Compound; Case; Method; Remark; Result
the reaction Co(cyclo[C(CHCH3)CHCHCHCH])* → Co* + cyclo[C(CHCH3)CHCHCHCH]* on Co(0001); -; rev-vdW-DF2; this method puts whole depositions too far uphill; Δ_rE for separately adsorbed species -0.12 eV
reaction NH3* → NH2* + H* on Ru(0001) precovered with 1.9 chd per nm²; 1.59 nm² cell, chd: 1,3-cyclohexadiene; r2SCAN+rVV10//rev-vdW-DF2; not checked against measurements; Δ_rE for separately adsorbed species -0.32 eV
clean (-111) facet of m-ZrO2; "etch step *Zr + *OH + HBr(g) → *Zr-Br + H2O(g) (HBr turning OH into H2O; once the site has reacted with 1 HBr), 1.33 nm² supercell"; rev-vdW-DF2//r2SCAN+rVV10; "not checked against measurements; other bonds change too"; overall reaction energy at the most favorable site found, separated reactants to separated products -0.32 eV
CH2CH* → C2H2* + H* on the Al-terminated Al3Ta(110) surface; -; r2SCAN+rVV10//rev-vdW-DF2; not checked against measurements; Δ_rE for separately adsorbed species 0.63 eV
methylated amorphous SiO2 (a model of SiOCH), with 2.8 Si-CH3 and 1.4 OH per nm²; reaction OH* + OctSH → C8H17S* + H2O (OctSH = 1-octanethiol), 2.90 nm² cell; r2SCAN+rVV10; "not checked against measurements; one patch of a glass that a learned potential made; the slab may have a lower form"; "ΔE_r for forming the adsorbed products from the non-interacting reactants -0.08 eV; reaction energy from the separated reactants to the separated products 0.14 eV; energy required to desorb the gaseous product 0.22 eV"
the reaction PO* → O* + P* on Ni/Si-terminated NiSi(111); -; r2SCAN+rVV10//rev-vdW-DF2; not checked against measurements; Δ_rE for separately adsorbed species -0.86 eV
clean TiN (100) facet; "reaction Mo(MeCp)(CO)2(NO) → Mo(MeCp)(CO)2(NO)* (between the inhibitors; Mo(MeCp)(CO)2(NO) = dicarbonyl(methylcyclopentadienyl)(nitrosyl)molybdenum) at a full inhibitor layer of acetylacetone (enol) (bound by Hacac → C5H7O2* + ½ H2; 3.4 per nm²), less one molecule per cell,, surface cell area 1.78 nm²"; optB88-vdW//r2SCAN+rVV10; not checked against measurements; ΔE_r for forming the adsorbed products from the non-interacting reactants -1.51 eV
dissociation of adsorbed ZnCl into adsorbed Zn and Cl on W(110); -; r2SCAN+rVV10//rev-vdW-DF2; this method puts whole depositions too far uphill; Δ_rE for separately adsorbed species -0.59 eV
amorphous SiBCN with 8% H (modelled as Si28B24N54C8H10); reaction Si-C + H2 → Si-H + H-C of one molecule with one Si-C bond, at one 1.77 Å bond picked for a low transition state and for a low product, with the attacked Si bonded to 2 N and 1 C, and the leaving C to 1 B and 2 Si at angles of 110° and 117° to the bond; r2SCAN on r2SCAN+rVV10 geometries; "the same calculation in r2SCAN+rVV10 missed its lab check on reaction energies; the glass is a bond-switching model; other bonds change too; this glass's gap and easiest reactions may be those of defects; the attacked bond doesn't fully break"; reaction energy ΔE referenced to the isolated molecule and the bare glass, negative if favorable -1.93 eV
dissociation of adsorbed IrF6 into adsorbed IrF5 and F on Ir(211); -; RPBE//rev-vdW-DF2; this method puts whole depositions too far uphill; Δ_rE for separately adsorbed species -1.09 eV
clean p(2×2)-reconstructed Ge(100) surface with asymmetric dimers; reaction SiH2Cl2 → SiH2Cl* + Cl*, surface cell area 1.28 nm²; rev-vdW-DF2//r2SCAN+rVV10; not checked against measurements; ΔE_r for forming the adsorbed products from the non-interacting reactants -1.14 eV
surface dissociation step AlHBr* + * → AlH* + Br* on Al/Sc-terminated Al3Sc(111); -; rev-vdW-DF2; this method puts whole depositions too far uphill; Δ_rE for separately adsorbed species -0.03 eV
bare NiO(100); ligand transfer O* + SOCl2 → O-SOCl* + Cl*, which hands Cl to a top Ni atom (originally bonded to 5 O), 1.38 nm² cell; RPBE//r2SCAN+rVV10; not checked against measurements; reaction energy relative to the separated reactants -0.24 eV
surface dissociation step CH3C(CH2)NCCHN* + * → CH3C(CH)NCCHN* + H* on Al/Co-terminated CoAl(110); -; RPBE//rev-vdW-DF2; not checked against measurements; Δ_rE for separately adsorbed species -0.43 eV
reaction CHCHC(O)CHCHC* + O* → CCHCHC(O)CHC* + OH* on the Mo(110) surface; -; optB88-vdW//rev-vdW-DF2; not checked against measurements; Δ_rE for separately adsorbed species 0.90 eV
dissociation of adsorbed CH2NH into adsorbed CH2 and adsorbed NH on the Ru/Si-terminated (110) surface of CsCl-type RuSi; -; optB88-vdW//rev-vdW-DF2; not checked against measurements; Δ_rE for separately adsorbed species 0.03 eV
the reaction CH2NH* → CHNH* + H* on Cu(111); -; rev-vdW-DF2; not checked against measurements; Δ_rE for separately adsorbed species 0.47 eV
the reaction SiF* → F* + Si* on Si-terminated C54-TiSi2(111) precovered with 8.8 Si per nm²; 1.36 nm² cell; r2SCAN+rVV10//rev-vdW-DF2; not checked against measurements; Δ_rE for separately adsorbed species 0.17 eV
H loss from adsorbed MoO(NH)Cl to give MoONCl* and H* on β-Mo2N(001) with Mo/N termination; -; optB88-vdW//rev-vdW-DF2; this method puts whole depositions too far uphill; Δ_rE for separately adsorbed species -0.19 eV
Si(100)-(2×1), with one H on each dimer atom; "etch step (*Si)2SiH2 → the surface without it + SiH2(g) (SiH2 leaving; once the site has reacted with 1 H2), 1.18 nm² cell"; rev-vdW-DF2//r2SCAN+rVV10; r2SCAN+rVV10 missed its lab check on desorption; energy change on reaction to the separated products 4.41 eV
amorphous MgSiO3 network; reaction Si-O + NH3 → Si-NH2 + H-O of one molecule with one Si-O bond, for one 1.61 Å bond taken as typical, with O (coordinated to 1 Si and 3 Mg, at 82°, 99° and 113° to the bond) displaced from the attacked Si (4-fold coordinated by O); PBE0-D3(BJ) on r2SCAN+rVV10 geometries; "the same calculation in r2SCAN+rVV10 missed its lab check on reaction energies; a learned potential made the glass; other bonds change too; the search is unsure in glasses with a metal; the attacked bond doesn't fully break"; reaction energy ΔE referenced to the isolated molecule and the bare glass, negative if favorable 1.28 eV
amorphous Al2O3 surface bearing 7.2 OH groups per nm²; "reaction [CH3S]* + MoO2Cl2 → Cl* + [CH3S]MoO2Cl at a full inhibitor layer of methanethiol (bound by MeSH + OH* → CH3S* + H2O; 4.5 per nm²), surface cell area 1.11 nm²"; optB88-vdW//r2SCAN+rVV10; "not checked against measurements; one patch of a glass that a learned potential made; the slab has a lower form"; "ΔE_r for forming the adsorbed products from the non-interacting reactants -1.07 eV; reaction energy from the separated reactants to the separated products -0.29 eV"
amorphous Si3N4, surface groups: 4.3 NH2/nm² + 4.3 NH/nm²; reaction Mo(MeCp)(CO)2(NO) → Mo(MeCp)(CO)(NO)* + CO (Mo(MeCp)(CO)2(NO) = dicarbonyl(methylcyclopentadienyl)(nitrosyl)molybdenum), surface cell area 1.16 nm²; r2SCAN+rVV10; "not checked against measurements; its edge-sharing tetrahedra may be unusually reactive; one patch of a glass that a learned potential made; the slab has a lower form"; "ΔE_r for forming the adsorbed products from the non-interacting reactants 0.04 eV; reaction energy from the separated reactants to the separated products 0.24 eV; energy required to desorb the gaseous product 0.20 eV"
fragmentation of adsorbed CHNH into CH and NH adspecies on Si-terminated TaSi2(10-12); -; rev-vdW-DF2; "not checked against measurements; the surface itself rearranges"; Δ_rE for separately adsorbed species -1.24 eV
the reaction SiF* + H* → HF* + Si* on Si-terminated IrSi(011) (axes b < a < c); -; optB88-vdW//rev-vdW-DF2; not checked against measurements; Δ_rE for separately adsorbed species 1.46 eV
amorphous HfO2 surface bearing 6.7 OH groups per nm²; "reaction O-H* + Hf(NMe2)4 → O-Hf(NMe2)3* + HNMe2 (Hf(NMe2)4 = tetrakis(dimethylamido)hafnium) at a full inhibitor layer of aniline (bound by aniline + OH* → C6H6N* + H2O; 4.2 per nm²), surface cell area 1.19 nm²"; ωB97M-V//r2SCAN+rVV10; "not checked against measurements; a surface atom is drawn up, over an unknown barrier; one patch of a glass that a learned potential made"; "ΔE_r for forming the adsorbed products from the non-interacting reactants -0.16 eV; reaction energy from the separated reactants to the separated products 0.32 eV"
AlN(0001) with 75% of the surface Al atoms bearing NH2 and 25% bearing NH3; reaction N-H* + Hf(NMe2)4 → N-Hf(NMe2)3* + HNMe2 (Hf(NMe2)4 = tetrakis(dimethylamido)hafnium), surface cell area 1.00 nm²; HSE06-D3(BJ)//r2SCAN+rVV10; "not checked against measurements; includes a surface proton's move; the polar slab has an unscreened field"; reaction energy from the separated reactants to the separated products -1.40 eV
the reaction CO* → C* + O* on Si-terminated CoSi2(111); -; r2SCAN+rVV10//rev-vdW-DF2; "not checked against measurements; the surface itself rearranges"; Δ_rE for separately adsorbed species 1.55 eV
CH2OH* dissociation into CH2* and OH* on Rh(111); -; rev-vdW-DF2; not checked against measurements; Δ_rE for separately adsorbed species -0.26 eV
the reaction SiClOH* → SiOH* + Cl* on Si-terminated Mo5Si3(110); -; RPBE//rev-vdW-DF2; not checked against measurements; Δ_rE for separately adsorbed species -0.18 eV
SiClF* → SiF* + Cl* on the Si-terminated NbSi2(10-12) surface; -; RPBE//rev-vdW-DF2; not checked against measurements; Δ_rE for separately adsorbed species -0.62 eV
reaction IrCp(CO)2* + H* → Ir(CO)2* + CpH* on Al/Ir-terminated IrAl(110); -; r2SCAN+rVV10//rev-vdW-DF2; this method puts whole depositions too far uphill; Δ_rE for separately adsorbed species -0.30 eV